First-principles data

α-Al2O3, Ca-Cu pair (Ca(Al)–Cu(i)), charge +2, spin 1, about C1 symmetry, nucleus: Cu with 6 O at 1.87 to 1.92 Å and 1 Al at 2.27 Å, part of the defect and with the most spin | DFT-HSE06 (remark: not checked against measurements) | copper-63 quadrupolar coupling constant: 13.4 MHz | η_EFG: 0.05